First-principles data

Calculations on Na6Cl5I (Cmmm) (+1% biaxial strain in the (001) plane) with PBEsol yield an electron effective mass of 0.37 electron masses.

With SCAN, we obtain for Cu2 O2 Pb1 (C2/c, monoclinic) (ε_biax = -2.25% in the (010) plane, all other strains zero) an electron effective mass of 0.38 electron masses.

With PBEsol, we obtain for LiAuCo2O4 (C2/m) an electron effective mass of 0.61 electron masses.

Calculations on ordered Cd0.5Zn0.5S0.5Se0.5 (P3m1, trigonal) with r²SCAN+rVV10 yield an electron effective mass of 0.14 electron masses.

With r²SCAN, we obtain for Si11 Sn1 (C2, monoclinic) (lattice fixed to that of GeSi11) (remark: doubtful) an electron effective mass of 0.27 electron masses.

With r²SCAN, we obtain for ordered Li3OCl0.5Br0.5 (P4/mmm, tetragonal) (ε_biax = +2% in the (001) plane, all other strains zero) (remark: doubtful) an electron effective mass of 0.45 electron masses.

Calculations on Ga1 In2 Lu1 O6 (R3, rhombohedral) with PBEsol yield an electron effective mass of 0.23 electron masses.

Calculations on CrAlO2Cl2 (Pmm2) (-1.5% uniaxial strain along [010]) with LDA+U yield an electron effective mass of 1.25 electron masses.

Calculations on ordered Sn1.5Ge1.5N4 (R-3m, rhombohedral) (ε_biax = +2.25% in the (0001) plane, all other strains zero) with PBEsol yield an electron effective mass of 0.09 electron masses.

Measurements on MoS2 (P63/mmc) find an electron mass of 0.85 m_e (approximate, electron-doped surface layer, density of order 1e13 cm-2, ARPES). With r²SCAN, we obtain for 3R-MoS2 (R3m) an electron effective mass of 0.61 electron masses.

With LDA, we obtain for ordered W0.5Mo0.5Se2 (P-6m2, hexagonal) (+1.5% isotropic strain within the (0001) plane) an electron effective mass of 0.52 electron masses.

Calculations on ordered GaP0.625As0.375 (Pm, monoclinic) with revPBE yield an electron effective mass of 0.07 electron masses.

With PBE, we obtain for Zn3InAlO6 (R3m) (+0.75% uniaxial strain along [11-20]) an electron effective mass of 0.23 electron masses.

With rev-vdW-DF2, we obtain for Ge4S2SeTe (Pm) (+1% biaxial strain in the (001) plane) an electron effective mass of 0.17 electron masses.

With revTPSS, we obtain for a sheet of As an electron effective mass of 0.40 electron masses.

With PBE, we obtain for Cs2 Pt3 S2 Se2 (Fmm2, orthorhombic) (ε_biax = +2% in the (001) plane, all other strains zero) (remark: doubtful) an electron effective mass of 1.10 electron masses.